At the AM05 level, Cr2MoCo5 (Cmmm, #65) shows a near-Fermi-level density of states (DOS, window half-width ≈ 0.2 eV) of 1.224 states/eV per atom.
At the LDA level, Ti2MnIn (P4/mmm, #123) shows a near-Fermi-level density of states (DOS, window half-width ≈ 0.2 eV) of 0.487 states/eV per atom and a Fermi velocity averaged over the Fermi surface of 2.615 10⁵ m/s.
According to r2SCAN+SOC, MgZnLa2Ge2 (Immm) (on the lattice of MgZnLa2Sn2) has a near-Fermi-level density of states (DOS, window half-width ≈ 0.2 eV) of 0.434 states/eV per atom.
At the PBEsol level, Ga3BN2P2 (P3m1, #156) (at p = 9 GPa) shows a near-Fermi-level density of states (DOS, window half-width ≈ 0.2 eV) of 0.185 states/eV per atom.
At the HSE06 level, Y2PbC (P63/mmc, #194) shows a near-Fermi-level density of states (DOS, window half-width ≈ 0.2 eV) of 0.352 states/eV per atom, a shear modulus (VRH average) of 52.09 GPa, a Young's modulus (Voigt–Reuss–Hill average) of 128.3 GPa, an elastic tensor component C11 of 160.1 GPa, an elastic tensor component C12 of 47.12 GPa and an elastic tensor component C13 of 37.56 GPa.
At the r2SCAN level, Ta4IrCu3 (Pmmm, #47) (+2.25% axial strain in the [010] direction) shows a near-Fermi-level density of states (DOS, window half-width ≈ 0.2 eV) of 0.720 states/eV per atom, an elastic strain energy of 1.993 meV per atom and a σ_uniaxial (tensile > 0) of 2.251 GPa.
At the SOGGA11 level, Ta5CN4 (R-3m) (at 3 GPa) shows a near-Fermi-level density of states (DOS, window half-width ≈ 0.2 eV) of 0.351 states/eV per atom.
At the LDA (VWN) level, Nb2MoRu4Ag (P4/mmm, #123) (biaxially strained by -1% in the (001) plane) shows a near-Fermi-level density of states (DOS, window half-width ≈ 0.2 eV) of 0.840 states/eV per atom.
At the PBEsol level, Ni2AgAl5 (Imm2, #44) shows a near-Fermi-level density of states (DOS, window half-width ≈ 0.2 eV) of 0.425 states/eV per atom.
According to HSE06, TiMoPbC (P63mc) has a near-Fermi-level density of states (DOS, window half-width ≈ 0.2 eV) of 0.259 states/eV per atom.
At the r2SCAN level, Mo5Ni4 (I4/mmm, #139) (uniaxially strained by +2% along [110], zero transverse strain) shows a near-Fermi-level density of states (DOS, window half-width ≈ 0.2 eV) of 0.916 states/eV per atom, an elastic strain energy of 5.054 meV per atom and a σ_uniaxial (tensile > 0) of 6.209 GPa.
At the LAK level, Cr2ZnN (P63/mmc) shows a near-Fermi-level density of states (DOS, window half-width ≈ 0.2 eV) of 0.685 states/eV per atom.
At the r2SCAN+D3(BJ) level, Sr4Se3 (R-3m) (on the lattice of Ca4Se3) shows a near-Fermi-level density of states (DOS, window half-width ≈ 0.2 eV) of 0.247 states/eV per atom.
According to WC, HfZr (P-6m2, #187) (biaxially strained by +1% in the (0001) plane) has a near-Fermi-level density of states (DOS, window half-width ≈ 0.2 eV) of 0.973 states/eV per atom and a Fermi velocity averaged over the Fermi surface of 3.043 10⁵ m/s.
According to PBEsol, ZrFeCo4 (F-43m, #216) (biaxially strained by -2.4% in the (001) plane) has a near-Fermi-level density of states (DOS, window half-width ≈ 0.2 eV) of 1.103 states/eV per atom, a DOS spin polarization near E_F of -61.14 %, a largest on-site spin moment of 2.732 μB, a magnetocrystalline anisotropy energy E_MCA (positive favors an easy axis) of 0.053 meV per atom, a uniaxial magnetocrystalline anisotropy constant K_u (positive for easy axis) of 0.706 MJ/m³ and an orbital moment of the most magnetic element of 0.077 μB.
According to PBEsol, Ti5Ga2 (C2/m, #12) has a near-Fermi-level density of states (DOS, window half-width ≈ 0.2 eV) of 0.989 states/eV per atom.